First-principles data

substitutional B at the Ta site 4.0 Å below the Al-terminated Al3Ta(110) surface, relaxed B position: off-site by RPBE on rescaled rev-vdW-DF2 geometries (remark: the same calculation in rev-vdW-DF2 missed its lab check on pure metals) → substitution energy of B for Ta (B referenced to gas-phase BH3 minus 3/2 H2, Ta to solid Ta) 2.30 eV
substitutional Al at the Nb site 4.1 Å below the Si-terminated NbSi2(10-12) surface by rev-vdW-DF2 (remark: this method missed its lab check on pure metals) → energy to replace one niobium atom with aluminum using the elemental solids as reservoirs 3.04 eV
Sn in place of one W atom 5.1 Å below the Si-terminated tetragonal WSi2(112) surface by rev-vdW-DF2 (remark: this method missed its lab check on pure metals) → E_sub (Sn replacing W, solid α-Sn and solid W references) 4.42 eV
Sn on Ti's site in amorphous Ti42C17N41, mean over sites by r²SCAN (remark: not checked against measurements; a learned potential made the glass) → E_sub (vs. bulk Sn and bulk Ti) 5.53 eV
niobium incorporated at one Si lattice site 3.0 Å beneath the NiSi2(111) surface (Si-terminated) by BEEF-vdW on rescaled rev-vdW-DF2 geometries (remark: the same calculation in rev-vdW-DF2 missed its lab check on pure metals) → energy to replace one silicon atom with niobium using the elemental solids as reservoirs 0.44 eV, E_seg (vs. equivalent site 4.6 Å deep, negative when this site is preferred) -0.22 eV
Zn_Co in CoAl(110) (Al/Co-terminated, site depth 4.1 Å) by BEEF-vdW on rescaled rev-vdW-DF2 geometries (remark: the same calculation in rev-vdW-DF2 missed its lab check on pure metals) → substitution energy ΔE_sub (Zn source: solid Zn, Co sink: bulk ferromagnetic Co) 1.74 eV
Ti in place of one Ni atom 0.5 Å below the Ni/Si-terminated NiSi(111) surface, axes b < a < c, Ti relaxes off the site by BEEF-vdW on rescaled rev-vdW-DF2 geometries (remark: the same calculation in rev-vdW-DF2 missed its lab check on pure metals; a host atom moved far off its site; metastable, as a structure with a displaced host atom lies lower) → substitution energy ΔE_sub (Ti source: solid Ti, Ni sink: bulk ferromagnetic Ni) 0.25 eV, E_seg (vs. equivalent site 4.0 Å deep, negative when this site is preferred) -0.80 eV
Al in place of one Mo atom 0.7 Å below the Mo(111) surface by rev-vdW-DF2 (remark: this method missed its lab check on pure metals) → energy to replace one molybdenum atom with aluminum using the elemental solids as reservoirs -0.71 eV, E_seg (vs. equivalent site 5.2 Å deep, negative when this site is preferred) -0.63 eV
fluorine incorporated at one Si lattice site 1.5 Å beneath the IrSi(011) surface (Si-terminated), lattice constants ordered b < a < c by rev-vdW-DF2 (remark: this method missed its lab check on pure metals; metastable, as a structure with a displaced host atom lies over 1 eV lower) → F_Si defect formation energy with chemical potentials fixed by gas-phase HF minus ½ H2 for F and the elemental solid for Si 4.20 eV, E_seg (vs. equivalent site 4.5 Å deep, negative when this site is preferred) -0.18 eV
As_Cu in Cu(111) (site depth 2.1 Å) by RPBE on rescaled rev-vdW-DF2 geometries (remark: the same calculation in rev-vdW-DF2 missed its lab check on pure metals) → substitution energy of As for Cu (As referenced to gas-phase AsH3 minus 3/2 H2, Cu to solid Cu) -0.09 eV, E_seg (vs. equivalent site 4.1 Å deep, negative when this site is preferred) 0.02 eV
Mg_Ta in Ta(110) (site depth 2.2 Å) by BEEF-vdW on rescaled rev-vdW-DF2 geometries (remark: the same calculation in rev-vdW-DF2 missed its lab check on pure metals; run without spin, though it may be magnetic) → energy to replace one tantalum atom with magnesium using the elemental solids as reservoirs 1.35 eV, E_seg (vs. equivalent site 4.6 Å deep, negative when this site is preferred) 0.27 eV
substitutional Ta at the Co site 3.8 Å below the Si-terminated CoSi2(111) surface, relaxed Ta position: off-site by rev-vdW-DF2 (remark: this method missed its lab check on pure metals; the thin clean slab is slightly more stable with its upper planes slid) → substitution energy ΔE_sub (Ta source: solid Ta, Co sink: bulk ferromagnetic Co) 2.40 eV
Ge in place of one Rh atom 4.3 Å below the Rh(111) surface by r²SCAN+rVV10 on rescaled rev-vdW-DF2 geometries (remark: the same calculation in rev-vdW-DF2 missed its lab check on pure metals; the slab may have a lower magnetic state) → energy to replace one rhodium atom with germanium using the elemental solids as reservoirs -0.66 eV
Hf in place of one Al atom 4.2 Å below the Al/Ni-terminated NiAl(110) surface by RPBE on rescaled rev-vdW-DF2 geometries (remark: the same calculation in rev-vdW-DF2 missed its lab check on pure metals) → energy to replace one aluminum atom with hafnium using the elemental solids as reservoirs 0.75 eV
I_Sc in Al3Sc(111) (Al/Sc-terminated, site depth 2.6 Å), relaxed I position: off-site by RPBE on rescaled rev-vdW-DF2 geometries (remark: the same calculation in rev-vdW-DF2 missed its lab check on pure metals; metastable, as a structure with a displaced host atom lies lower) → I_Sc defect formation energy with chemical potentials fixed by gas-phase HI minus ½ H2 for I and the elemental solid for Sc 3.73 eV, E_seg (vs. equivalent site 4.9 Å deep, negative when this site is preferred) -1.82 eV
Be_Ti substitutional defect in amorphous Ti42C17N41, sample mean, one value per site by PBEsol on r²SCAN geometries (remark: not checked against measurements; a learned potential made the glass) → E_sub (vs. bulk Be and bulk Ti) 2.26 eV